DFT results

[r²SCAN] CaCo5Ge3 (Cmcm): mean Bader basin volume (Ca) = 13.5 Å³, mean Bader basin volume (Co) = 13.1 Å³, mean Bader basin volume (Ge) = 17.8 Å³
[r2SCAN+rVV10] KAgLa2Br8 (P2/m): mean Bader basin volume (K) = 21.3 Å³, mean Bader basin volume (Ag) = 20.8 Å³, mean Bader basin volume (La) = 22.1 Å³, mean Bader basin volume (Br) = 41.4 Å³
[r²SCAN] LaPtGaSi (Cmcm): mean Bader basin volume (La) = 22.1 Å³, mean Bader basin volume (Pt) = 24.8 Å³, mean Bader basin volume (Ga) = 22.9 Å³, mean Bader basin volume (Si) = 12.4 Å³
[r²SCAN] MgPd2 (Pnma): mean Bader basin volume (Mg) = 5.4 Å³, mean Bader basin volume (Pd) = 20.2 Å³
[r²SCAN] Mg2ZrRh2 (Cmmm): mean Bader basin volume (Mg) = 11.2 Å³, mean Bader basin volume (Zr) = 12.5 Å³, mean Bader basin volume (Rh) = 29.2 Å³
[r2SCAN+rVV10] Ba2TeS (P63/mmc): mean Bader basin volume (Ba) = 28.9 Å³, mean Bader basin volume (Te) = 53.6 Å³, mean Bader basin volume (S) = 39.6 Å³
[r²SCAN] CaYMg2Au4 (R-3m): mean Bader basin volume (Ca) = 12.5 Å³, mean Bader basin volume (Y) = 14.4 Å³, mean Bader basin volume (Mg) = 6.8 Å³, mean Bader basin volume (Au) = 31.1 Å³
[r2SCAN+rVV10] Tl2InAlSe4 (C2): mean Bader basin volume (Tl) = 31.6 Å³, mean Bader basin volume (In) = 20.6 Å³, mean Bader basin volume (Al) = 6.5 Å³, mean Bader basin volume (Se) = 36.0 Å³
[r²SCAN] Ce2Ni2Sn (Immm): mean Bader basin volume (Ce) = 21.5 Å³, mean Bader basin volume (Ni) = 17.8 Å³, mean Bader basin volume (Sn) = 26.9 Å³
[r2SCAN+U+rVV10] NiFe2Br8 (C2/m): mean Bader basin volume (Ni) = 11.3 Å³, mean Bader basin volume (Fe) = 12.3 Å³, mean Bader basin volume (Br) = 35.6 Å³
[r²SCAN] PrRu3B2 (P6/mmm): mean Bader basin volume (Pr) = 17.4 Å³, mean Bader basin volume (Ru) = 15.7 Å³, mean Bader basin volume (B) = 8.2 Å³
[r2SCAN+rVV10] Mg2In2Bi (P4/mbm): mean Bader basin volume (Mg) = 8.5 Å³, mean Bader basin volume (In) = 35.3 Å³, mean Bader basin volume (Bi) = 36.7 Å³
[r²SCAN] Be3(PO4)2·2H2O (C2/c): mean Bader basin volume (Be) = 1.4 Å³, mean Bader basin volume (H) = 1.9 Å³, mean Bader basin volume (P) = 2.7 Å³, mean Bader basin volume (O) = 15.6 Å³
[r2SCAN+rVV10] Cs5As2Br12 (R-3m): mean Bader basin volume (Cs) = 37.3 Å³, mean Bader basin volume (As) = 15.2 Å³, mean Bader basin volume (Br) = 37.1 Å³
[r²SCAN] LiMg4PdAu2 (R-3m): mean Bader basin volume (Li) = 3.8 Å³, mean Bader basin volume (Mg) = 6.2 Å³, mean Bader basin volume (Pd) = 27.1 Å³, mean Bader basin volume (Au) = 40.0 Å³
[r²SCAN] Sr3Ga2Sn3 (Cmcm): mean Bader basin volume (Sr) = 21.7 Å³, mean Bader basin volume (Ga) = 26.0 Å³, mean Bader basin volume (Sn) = 39.0 Å³